- CsCl-type RuSi [Pm-3m], averaged over orientations, single crystal with fully diffuse surfaces: RPBE + a Boltzmann size-effect model (remark: not checked against measurements; its bulk resistivity comes from a calculation that missed its lab check) 295 K resistivity of a square nanowire, 5 nm × 5 nm cross-section 37.5 μΩ-cm, 295 K resistivity of a square nanowire, 10 nm × 10 nm cross-section 21.5 μΩ-cm, 295 K resistivity of a square nanowire, 20 nm × 20 nm cross-section 13.2 μΩ-cm, 295 K resistivity of a square nanowire, 50 nm × 50 nm cross-section 8.10 μΩ-cm
- Pd2 Ta1 [Immm, #71], grain-boundary-free, perfectly rough surfaces (p = 0), orientationally averaged: r²SCAN + spin-orbit coupling + a Boltzmann size-effect model (remark: not checked against measurements; its bulk resistivity comes from a calculation that missed its lab check) 295 K resistivity of a square nanowire, 5 nm × 5 nm cross-section 47.1 μΩ-cm, 295 K resistivity of a square nanowire, 10 nm × 10 nm cross-section 33.1 μΩ-cm, 295 K resistivity of a square nanowire, 20 nm × 20 nm cross-section 25.9 μΩ-cm, 295 K resistivity of a square nanowire, 50 nm × 50 nm cross-section 21.6 μΩ-cm
- CaCu2Si2 [I4/mmm], (001) top surface, current in that plane and perpendicular to [100], single crystal with fully diffuse surfaces: r²SCAN + a Boltzmann size-effect model (remark: not checked against measurements; its bulk resistivity comes from a calculation that missed its lab check) 295 K resistivity of a square nanowire, 5 nm × 5 nm cross-section 39.9 μΩ-cm, 295 K resistivity of a square nanowire, 10 nm × 10 nm cross-section 24.3 μΩ-cm, 295 K resistivity of a square nanowire, 20 nm × 20 nm cross-section 16.5 μΩ-cm
- LiNi2Si [Fm-3m], (110) top surface, current along [1-10], single crystal with fully diffuse surfaces: r²SCAN + a Boltzmann size-effect model (remark: not checked against measurements; its bulk resistivity comes from a calculation that missed its lab check) 295 K resistivity of a square nanowire, 5 nm × 5 nm cross-section 20.7 μΩ-cm, 295 K resistivity of a square nanowire, 10 nm × 10 nm cross-section 13.6 μΩ-cm, 295 K resistivity of a square nanowire, 20 nm × 20 nm cross-section 9.95 μΩ-cm
- ZrSi2-type LuGe$_2$, J ∥ [001] on (100), single crystal, Fuchs-Sondheimer-type diffuse surfaces with p = 0: r²SCAN + a Boltzmann size-effect model (remark: not checked against measurements; its bulk resistivity comes from a calculation that missed its lab check) 295 K resistivity of a square nanowire, 5 nm × 5 nm cross-section 33.3 μΩ-cm, 295 K resistivity of a square nanowire, 10 nm × 10 nm cross-section 24.4 μΩ-cm, 295 K resistivity of a square nanowire, 20 nm × 20 nm cross-section 20.1 μΩ-cm
- Al3 Zr4 [P6/mmm, #191], J ∥ [11$\bar{2}$0] on (0001), single crystal, Fuchs-Sondheimer-type diffuse surfaces with p = 0: r²SCAN + a Boltzmann size-effect model (remark: not checked against measurements; its bulk resistivity comes from a calculation that missed its lab check) 295 K resistivity of a square nanowire, 5 nm × 5 nm cross-section 67.6 μΩ-cm, 295 K resistivity of a square nanowire, 10 nm × 10 nm cross-section 48.4 μΩ-cm, 295 K resistivity of a square nanowire, 20 nm × 20 nm cross-section 38.7 μΩ-cm
- B2 PdCu, (001) single crystal, in-plane transport perpendicular to [100], fully diffuse surface scattering (p = 0): r²SCAN + a Boltzmann size-effect model (remark: not checked against measurements; its bulk resistivity comes from a calculation that missed its lab check) 295 K resistivity of a square nanowire, 5 nm × 5 nm cross-section 30.4 μΩ-cm, 295 K resistivity of a square nanowire, 10 nm × 10 nm cross-section 17.8 μΩ-cm, 295 K resistivity of a square nanowire, 20 nm × 20 nm cross-section 11.0 μΩ-cm
- anti-post-perovskite V$_3$PN, J ∥ [100] on (010), single crystal, Fuchs-Sondheimer-type diffuse surfaces with p = 0: r²SCAN + a Boltzmann size-effect model (remark: not checked against measurements; its bulk resistivity comes from a calculation that missed its lab check; the mean free path is too short for Boltzmann transport to be reliable) 295 K resistivity of a square nanowire, 5 nm × 5 nm cross-section 76.5 μΩ-cm, 295 K resistivity of a square nanowire, 10 nm × 10 nm cross-section 66.6 μΩ-cm, 295 K resistivity of a square nanowire, 20 nm × 20 nm cross-section 61.9 μΩ-cm
- Ir3 V1 [Pm$\bar{3}$m, #221], J ∥ [10$\bar{1}$] on (111), single crystal, Fuchs-Sondheimer-type diffuse surfaces with p = 0: r²SCAN + a Boltzmann size-effect model (remark: not checked against measurements; its bulk resistivity comes from a calculation that missed its lab check) 295 K resistivity of a square nanowire, 5 nm × 5 nm cross-section 33.5 μΩ-cm, 295 K resistivity of a square nanowire, 10 nm × 10 nm cross-section 22.0 μΩ-cm, 295 K resistivity of a square nanowire, 20 nm × 20 nm cross-section 16.2 μΩ-cm
- Mg1 P1 Pd5 [P4/mmm, #123], (001) single crystal, in-plane transport perpendicular to [100], fully diffuse surface scattering (p = 0): r²SCAN + a Boltzmann size-effect model (remark: not checked against measurements; its bulk resistivity comes from a calculation that missed its lab check) 295 K resistivity of a square nanowire, 5 nm × 5 nm cross-section 44.5 μΩ-cm, 295 K resistivity of a square nanowire, 10 nm × 10 nm cross-section 28.7 μΩ-cm, 295 K resistivity of a square nanowire, 20 nm × 20 nm cross-section 20.5 μΩ-cm
- C54 TiGe$_2$ [Fddd, #70], (010)-oriented top face, current lying in the (010) plane and normal to [100], single-crystalline, specularity p = 0, setting with a < b < c: r²SCAN + a Boltzmann size-effect model (remark: not checked against measurements; its bulk resistivity comes from a calculation that missed its lab check) 295 K resistivity of a square nanowire, 5 nm × 5 nm cross-section 41.9 μΩ-cm, 295 K resistivity of a square nanowire, 10 nm × 10 nm cross-section 27.4 μΩ-cm, 295 K resistivity of a square nanowire, 20 nm × 20 nm cross-section 20.2 μΩ-cm
- Ta3B2 [P4/mbm], averaged over orientations, single crystal with fully diffuse surfaces: RPBE + a Boltzmann size-effect model (remark: not checked against measurements; its bulk resistivity comes from a calculation that missed its lab check) 295 K resistivity of a square nanowire, 5 nm × 5 nm cross-section 42.0 μΩ-cm, 295 K resistivity of a square nanowire, 10 nm × 10 nm cross-section 26.2 μΩ-cm, 295 K resistivity of a square nanowire, 20 nm × 20 nm cross-section 18.0 μΩ-cm, 295 K resistivity of a square nanowire, 50 nm × 50 nm cross-section 13.2 μΩ-cm
- Be1 Ta2 [I4/mcm, #140], grain-boundary-free, perfectly rough surfaces (p = 0), orientationally averaged: r²SCAN + spin-orbit coupling + a Boltzmann size-effect model (remark: not checked against measurements; its bulk resistivity comes from a calculation that missed its lab check) 295 K resistivity of a square nanowire, 5 nm × 5 nm cross-section 59.7 μΩ-cm, 295 K resistivity of a square nanowire, 10 nm × 10 nm cross-section 46.7 μΩ-cm, 295 K resistivity of a square nanowire, 20 nm × 20 nm cross-section 40.4 μΩ-cm, 295 K resistivity of a square nanowire, 50 nm × 50 nm cross-section 36.9 μΩ-cm
- Ca1 Cu4 In1 [F$\bar{4}$3m, #216], J ∥ [110] on (001), single crystal, Fuchs-Sondheimer-type diffuse surfaces with p = 0: r²SCAN + a Boltzmann size-effect model (remark: not checked against measurements; its bulk resistivity comes from a calculation that missed its lab check) 295 K resistivity of a square nanowire, 5 nm × 5 nm cross-section 37.2 μΩ-cm, 295 K resistivity of a square nanowire, 10 nm × 10 nm cross-section 25.6 μΩ-cm, 295 K resistivity of a square nanowire, 20 nm × 20 nm cross-section 19.8 μΩ-cm
- LaPd2Si2 [I4/mmm], averaged over orientations, single crystal with fully diffuse surfaces: PBEsol + a Boltzmann size-effect model (remark: not checked against measurements; its bulk resistivity comes from a calculation that missed its lab check) 295 K resistivity of a square nanowire, 5 nm × 5 nm cross-section 48.4 μΩ-cm, 295 K resistivity of a square nanowire, 10 nm × 10 nm cross-section 34.9 μΩ-cm, 295 K resistivity of a square nanowire, 20 nm × 20 nm cross-section 28.0 μΩ-cm, 295 K resistivity of a square nanowire, 50 nm × 50 nm cross-section 23.9 μΩ-cm
- D022 VNi$_3$, J ∥ [1$\bar{1}$0] on (111), single crystal, Fuchs-Sondheimer-type diffuse surfaces with p = 0: r²SCAN + a Boltzmann size-effect model (remark: not checked against measurements; its bulk resistivity comes from a calculation that missed its lab check) 295 K resistivity of a square nanowire, 5 nm × 5 nm cross-section 42.4 μΩ-cm, 295 K resistivity of a square nanowire, 10 nm × 10 nm cross-section 27.8 μΩ-cm, 295 K resistivity of a square nanowire, 20 nm × 20 nm cross-section 20.5 μΩ-cm
- delta-WC, (10$\bar{1}$1) single crystal, in-plane transport perpendicular to [$\bar{1}$2$\bar{1}$0], fully diffuse surface scattering (p = 0): r²SCAN + a Boltzmann size-effect model (remark: not checked against measurements; its bulk resistivity comes from a calculation that missed its lab check) 295 K resistivity of a square nanowire, 5 nm × 5 nm cross-section 77.4 μΩ-cm, 295 K resistivity of a square nanowire, 10 nm × 10 nm cross-section 45.2 μΩ-cm, 295 K resistivity of a square nanowire, 20 nm × 20 nm cross-section 28.7 μΩ-cm
- In3 Pd2 [P$\bar{3}$m1, #164], J ∥ [0001] on (11$\bar{2}$0), single crystal, Fuchs-Sondheimer-type diffuse surfaces with p = 0: r²SCAN + a Boltzmann size-effect model (remark: not checked against measurements; its bulk resistivity comes from a calculation that missed its lab check) 295 K resistivity of a square nanowire, 5 nm × 5 nm cross-section 35.1 μΩ-cm, 295 K resistivity of a square nanowire, 10 nm × 10 nm cross-section 24.8 μΩ-cm, 295 K resistivity of a square nanowire, 20 nm × 20 nm cross-section 18.7 μΩ-cm
- anti-rutile Ti$_2$N, J ∥ [100] on (001), single crystal, Fuchs-Sondheimer-type diffuse surfaces with p = 0: r²SCAN + a Boltzmann size-effect model (remark: not checked against measurements; its bulk resistivity comes from a calculation that missed its lab check) 295 K resistivity of a square nanowire, 5 nm × 5 nm cross-section 79.1 μΩ-cm, 295 K resistivity of a square nanowire, 10 nm × 10 nm cross-section 57.6 μΩ-cm, 295 K resistivity of a square nanowire, 20 nm × 20 nm cross-section 47.0 μΩ-cm
- LuPdAl [P-62m], (10-11) top surface, current along [-12-10], single crystal with fully diffuse surfaces: PBEsol + a Boltzmann size-effect model (remark: not checked against measurements; its bulk resistivity comes from a calculation that missed its lab check; the lattice has imaginary phonons at 295 K in one or more functionals) 295 K resistivity of a square nanowire, 5 nm × 5 nm cross-section 69.8 μΩ-cm, 295 K resistivity of a square nanowire, 10 nm × 10 nm cross-section 54.5 μΩ-cm, 295 K resistivity of a square nanowire, 20 nm × 20 nm cross-section 46.5 μΩ-cm
- alpha-Al$_3$Y, J ∥ [0001] on (10$\bar{1}$0), single crystal, Fuchs-Sondheimer-type diffuse surfaces with p = 0: r²SCAN + a Boltzmann size-effect model (remark: not checked against measurements; its bulk resistivity comes from a calculation that missed its lab check) 295 K resistivity of a square nanowire, 5 nm × 5 nm cross-section 19.0 μΩ-cm, 295 K resistivity of a square nanowire, 10 nm × 10 nm cross-section 14.5 μΩ-cm, 295 K resistivity of a square nanowire, 20 nm × 20 nm cross-section 12.0 μΩ-cm
- In2 Ir1 Li1 [Fm$\bar{3}$m, #225], (001) single crystal, in-plane transport perpendicular to [110], fully diffuse surface scattering (p = 0): r²SCAN + a Boltzmann size-effect model (remark: not checked against measurements; its bulk resistivity comes from a calculation that missed its lab check) 295 K resistivity of a square nanowire, 5 nm × 5 nm cross-section 28.5 μΩ-cm, 295 K resistivity of a square nanowire, 10 nm × 10 nm cross-section 18.5 μΩ-cm, 295 K resistivity of a square nanowire, 20 nm × 20 nm cross-section 13.5 μΩ-cm
- Mg2 Ni3 P1 [R$\bar{3}$m, #166], (10$\bar{1}$1) single crystal, in-plane transport perpendicular to [01$\bar{1}$$\bar{1}$], fully diffuse surface scattering (p = 0): r²SCAN + a Boltzmann size-effect model (remark: not checked against measurements; its bulk resistivity comes from a calculation that missed its lab check) 295 K resistivity of a square nanowire, 5 nm × 5 nm cross-section 49.6 μΩ-cm, 295 K resistivity of a square nanowire, 10 nm × 10 nm cross-section 35.1 μΩ-cm, 295 K resistivity of a square nanowire, 20 nm × 20 nm cross-section 27.9 μΩ-cm
- L12 Al$_3$Li, grain-boundary-free, perfectly rough surfaces (p = 0), orientationally averaged: r²SCAN + a Boltzmann size-effect model (remark: not checked against measurements; its bulk resistivity comes from a calculation that missed its lab check) 295 K resistivity of a square nanowire, 5 nm × 5 nm cross-section 20.5 μΩ-cm, 295 K resistivity of a square nanowire, 10 nm × 10 nm cross-section 12.6 μΩ-cm, 295 K resistivity of a square nanowire, 20 nm × 20 nm cross-section 8.50 μΩ-cm, 295 K resistivity of a square nanowire, 50 nm × 50 nm cross-section 6.05 μΩ-cm